rev-vdW-DF2 gives Pt at one N site 4.3 Å deep in the TiN(100) slab a height of the platinum atom over the uppermost atoms of the pristine surface of -4.16 Å, a deviation of the platinum atom from the regular lattice position of 0.13 Å, a r(Pt–nearest Ti) of 2.34 Å, a net Bader charge of Pt of -1.20 e and a largest shift in a host atom's position of 0.43 Å.